According to DFT-r2SCAN, Y2LuInO [P4/mmm] has an E_form of -1.55 eV atom⁻¹. At the DFT-HSE06 level, Pt₃Nb [P4/mmm] shows an E_form of -0.52 eV atom⁻¹. According to DFT-r2SCAN, hexagonal Li3Sb [P63/mmc] has an E_form of -0.74 eV atom⁻¹. According to DFT-r2SCAN, La3AsPSe [C2/c] has an E_form of -2.04 eV atom⁻¹. At the DFT (LDA) level, Nb4Ge3Sn [Pm] shows an E_form of -0.01 eV atom⁻¹. At the DFT-r2SCAN level, CuZrY [P4/nmm] shows an E_form of -0.12 eV atom⁻¹. According to DFT-r2SCAN, ordered AgAl₀.₅Ga₀.₅SeTe [C2] has an E_form of -0.50 eV atom⁻¹. At the r2SCAN+D4+SOC level, ordered Ga₀.₂₅Al₀.₇₅P₀.₅Sb₀.₅ [P4̄m2] shows an E_form of -0.41 eV atom⁻¹. At the DFT (LDA) level, Zn2LaCu [F-43m] shows an E_form of -0.15 eV atom⁻¹. According to MS-B86bl, LiTaF6 [Fm-3m] has an E_form of -3.08 eV atom⁻¹. According to DFT-r2SCAN, Ti2TaAl5 [Pmm2] has an E_form of -0.40 eV atom⁻¹. At the DFT-HSE06 level, rock salt SnSb [Fm3̄m] shows an E_form of 0.05 eV atom⁻¹. At the MACE-MPA-0 (machine-learned potential) level, Cu2CdGeSe2S2 [P1] shows an E_form of -0.37 eV atom⁻¹. According to MS2, AlTa₂ZrC₂ [P6₃/mmc] (remark: doubtful: it includes the strain energy of another functional's geometry) has an E_form of -0.68 eV atom⁻¹. At the SCAN+rVV10 level, TaZrK₂O₆ [Fm3̄m] shows an E_form of -2.90 eV atom⁻¹. According to DFT (LDA), GaRhHf₂ [P4/mmm] (remark: doubtful: it includes the strain energy of another functional's geometry) has an E_form of -0.60 eV atom⁻¹.